{"compound": "SrSn3Te4", "space_group": "R-3m", "system": "(01-111) surface", "method": "r2SCAN", "r2SCAN E_ads(H2, molecular) [eV]": -0.10}
{"compound": "Sc4SeS4", "space_group": "C2/m", "system": "(3 1 -2) slab", "method": "r2SCAN", "r2SCAN E_ads(H2, molecular) [eV]": -0.19}
{"compound": "ScNb3O9", "space_group": "P2_1/m", "system": "(1 0 -1) slab", "method": "r2SCAN", "r2SCAN E_ads(H2, molecular) [eV]": -0.17}
{"compound": "Ti9In3O2", "space_group": "C2/m", "system": "(0 0 1) slab", "method": "r2SCAN", "r2SCAN E_ads(H2, molecular) [eV]": -0.20}
{"compound": "orthorhombic lutetium tungstate", "system": "(1 0 0) slab", "method": "r2SCAN", "r2SCAN E_ads(H2, molecular) [eV]": -0.17}
{"compound": "Mn7GeN2", "space_group": "P4/mmm", "system": "(100) surface", "method": "r2SCAN", "r2SCAN E_ads(H2, molecular) [eV]": -0.09}
{"compound": "BiSc6S4", "space_group": "Cmcm", "system": "(1 3 0) slab", "method": "r2SCAN", "r2SCAN E_ads(H2, molecular) [eV]": -0.20}
{"compound": "Gd2BiO2", "space_group": "I4/mmm", "system": "(0 0 1) slab", "method": "r2SCAN", "r2SCAN E_ads(H2, molecular) [eV]": -0.16}
{"compound": "NiAs-type titanium monoantimonide", "space_group": "P6_3/mmc", "system": "(10-10) slab", "method": "r2SCAN", "r2SCAN E_ads(H2, molecular) [eV]": -0.37}
{"compound": "UCo2Si2", "space_group": "I4/mmm", "system": "(1 0 3) slab", "method": "r2SCAN", "r2SCAN E_ads(H2, molecular) [eV]": -0.17}
{"compound": "GaTi8N4", "space_group": "I4/m", "system": "(3 1 0) slab", "method": "r2SCAN", "r2SCAN E_ads(H2, molecular) [eV]": -0.55}
{"compound": "AgS2", "space_group": "P2_1/c", "system": "(0 1 0) slab", "method": "r2SCAN", "r2SCAN E_ads(H2, molecular) [eV]": -0.07}
{"compound": "Cu2CdGeSe3S", "space_group": "Cm", "system": "(0 1 0) slab", "method": "r2SCAN", "r2SCAN E_ads(H2, molecular) [eV]": -0.08}
{"compound": "K2TiTeS2", "space_group": "Cmcm", "system": "(0 0 1) slab", "method": "r2SCAN", "r2SCAN E_ads(H2, molecular) [eV]": -0.06}
{"compound": "Zr6FeGa2", "space_group": "P-62m", "system": "(11-20) surface", "method": "r2SCAN", "r2SCAN E_ads(H2, molecular) [eV]": -0.41}
{"compound": "Y2Ir3Ge5", "space_group": "Ibam", "system": "(1 0 1) slab", "method": "r2SCAN", "r2SCAN E_ads(H2, molecular) [eV]": -0.23}